Computed values

When Sr2CaSSe2 (space group C2/c, #15) is calculated with r²SCAN, the average distance from Sr to its 6 nearest neighbors is 3.069 Å and the average distance from Ca to its 6 nearest neighbors is 2.998 Å. When HfFe5 (space group F-43m, #216) (at 5 GPa) is calculated with HISS, the mean atomic volume is 13.5 Å3/atom. We ran N12 on Cu2InGaTe4 (space group I-42m, #121) and found that its lowest zone-center optical phonon frequency (negative if imaginary) is 50.74 cm⁻¹. When BaAg2Zn (space group R-3m, #166) is calculated with r²SCAN, the mean atomic volume is 26.4 Å3/atom. When MgCd2S2Se (space group I-4m2, #119) is calculated with PBE0, the theoretical energy gap is 3.03 eV. We ran PET-MAD-S 1.6 (machine-learned potential) on Al4N3P (space group Cm, #8) and found that its mean atomic volume is 12.6 Å3/atom. When BaLaZn2Ge2 (space group P-3m1) (on the lattice of BaLaZn2Si2) is calculated with r²SCAN, the average DOS within approximately ±0.2 eV of the Fermi level is 0.504 states/eV per atom, the free-carrier plasma energy averaged over all directions is 2.372 eV, the free-carrier plasma energy in the ab plane is 2.804 eV, the c-axis Drude plasma frequency is 1.076 eV, the ρ_0λ averaged over transport directions is 29.00 10⁻¹⁶ Ω m² and the resistivity–mean free path product in the basal plane is 21.59 10⁻¹⁶ Ω m². We ran r²SCAN on TaW2N3 (space group Cm, #8) and found that its electron-phonon coupling parameter is 1.388 and its electron mean free path λ (300 K) is 2.212 nm. When CsIrS2 (space group P63/mmc, #194) is calculated with PET-MAD-S 1.6 (machine-learned potential), the formation enthalpy is -0.82 eV/atom. We ran r²SCAN on Cu6InSn (space group Fm-3m, #225) and found that its density is 9.189 g/cm3, its average distance from each atom to its closest neighbor is 2.698 Å, its cell length a is 7.631 Å and its ⟨d⟩ from the Cu site to its 12 NNs is 2.698 Å. When Zn2ScAl3O8 (space group R-3m, #166) is calculated with GGA-PBEsol (remark: without LO-TO splitting), the highest optical phonon frequency at Γ is 708 cm⁻¹. When CaNi4S2O6 (space group P-3m1, #164) is calculated with HSE03, the mean atomic volume is 12.6 Å3/atom.